Calculated properties

transition-state theory on rev-vdW-DF2 with r2SCAN+rVV10's prefactor run on lone Na ad-atom directly on TaC(100), with no layer in between (remark: the same calculation in r2SCAN+rVV10 missed its lab check on barriers; the program warned about an electronic state) finished: Γ_hop per path in the easiest direction at 25 °C = 2.4e+10 s⁻¹, Γ_hop per path in the easiest direction at 100 °C = 5.4e+10 s⁻¹
transition-state theory on PBEsol with r2SCAN+rVV10's prefactor run on isolated Al adatom on Al(111) with in-surface W at a concentration of 1/4 ML (remark: not checked against measurements; the added element's arrangement is assumed) finished: Γ_hop per path in the easiest direction at 25 °C = 20 s⁻¹, Γ_hop per path in the easiest direction at 100 °C = 3700 s⁻¹, Γ_hop per path in the easiest direction at 250 °C = 1.4e+06 s⁻¹, Γ_hop per path in the easiest direction at 400 °C = 3.9e+07 s⁻¹
transition-state theory on r2SCAN+rVV10 run on Pb adatom on Nb(110) (remark: this method missed its lab check on barriers) finished: Γ_hop per path in the easiest direction at 25 °C = 1.1e+09 s⁻¹, Γ_hop per path in the easiest direction at 100 °C = 4.1e+09 s⁻¹, Γ_hop per path in the easiest direction at 250 °C = 1.9e+10 s⁻¹
transition-state theory on r2SCAN+rVV10 with PBEsol's prefactor run on F adatom on Zr(0001) (remark: this method missed its lab check on barriers; the slab's magnetism may be an artefact) finished: Γ_hop per path in the easiest direction at 25 °C = 120000 s⁻¹, Γ_hop per path in the easiest direction at 100 °C = 4.1e+06 s⁻¹, Γ_hop per path in the easiest direction at 250 °C = 2.2e+08 s⁻¹, Γ_hop per path in the easiest direction at 400 °C = 2.1e+09 s⁻¹
transition-state theory on r2SCAN+rVV10 run on Y adatom on Pt(111) (remark: this method missed its lab check on barriers; the program warned about an electronic state) finished: Γ_hop per path in the easiest direction at 25 °C = 7.1e+09 s⁻¹, Γ_hop per path in the easiest direction at 100 °C = 2.2e+10 s⁻¹, Γ_hop per path in the easiest direction at 250 °C = 8e+10 s⁻¹
transition-state theory on r2SCAN+rVV10 run on adsorbed Al monomer on compressively strained Ta(110) (3%, biaxial) (remark: not checked against measurements) finished: Γ_hop per path in the easiest direction at 25 °C = 1e+08 s⁻¹, Γ_hop per path in the easiest direction at 100 °C = 8.9e+08 s⁻¹, Γ_hop per path in the easiest direction at 250 °C = 1e+10 s⁻¹, Γ_hop per path in the easiest direction at 400 °C = 4e+10 s⁻¹
transition-state theory on r2SCAN+rVV10 run on single Ni adatom on 3% biaxially tensile-strained Ag(111) (remark: not checked against measurements; only a scale, as the barrier is under 3 kT) finished: Γ_hop per path in the easiest direction at 25 °C = 1.5e+11 s⁻¹, Γ_hop per path in the easiest direction at 100 °C = 2.5e+11 s⁻¹, Γ_hop per path in the easiest direction at 250 °C = 4.6e+11 s⁻¹, Γ_hop per path in the easiest direction at 400 °C = 6.5e+11 s⁻¹
transition-state theory on r2SCAN+rVV10 with PBEsol's prefactor run on F adatom on Rh(110) (remark: this method missed its lab check on barriers; the slab's magnetism may be an artefact; only a scale, as the barrier is under 3 kT) finished: Γ_hop per path in the easiest direction at 400 °C = 5.1e+11 s⁻¹
transition-state theory on r2SCAN+rVV10 run on Cu adatom on Os(0001) (remark: this method missed its lab check on barriers) finished: Γ_hop per path in the easiest direction at 25 °C = 3.6e+09 s⁻¹, Γ_hop per path in the easiest direction at 100 °C = 1.3e+10 s⁻¹, Γ_hop per path in the easiest direction at 250 °C = 5.8e+10 s⁻¹
transition-state theory on RPBE with r2SCAN+rVV10's prefactor run on adsorbed Au monomer on compressively strained Cu(111) (1.5%, biaxial) (remark: not checked against measurements; only a scale, as the barrier is under 3 kT) finished: Γ_hop per path in the easiest direction at 25 °C = 1.4e+11 s⁻¹, Γ_hop per path in the easiest direction at 100 °C = 2.2e+11 s⁻¹, Γ_hop per path in the easiest direction at 250 °C = 3.5e+11 s⁻¹, Γ_hop per path in the easiest direction at 400 °C = 4.5e+11 s⁻¹
transition-state theory on PBEsol with r2SCAN+rVV10's prefactor run on adsorbed Pt monomer on compressively strained Ru(0001) (3%, biaxial) (remark: not checked against measurements) finished: Γ_hop per path in the easiest direction at 25 °C = 4.4e+08 s⁻¹, Γ_hop per path in the easiest direction at 100 °C = 2.3e+09 s⁻¹, Γ_hop per path in the easiest direction at 250 °C = 1.5e+10 s⁻¹, Γ_hop per path in the easiest direction at 400 °C = 4.2e+10 s⁻¹